First-principles data

Co1 Ga1 Ni2 (No. 123) by PBEsol -> heat of formation -0.2 eV/atom
Au8 Pd1 (No. 139) by PBEsol -> heat of formation 0.0 eV/atom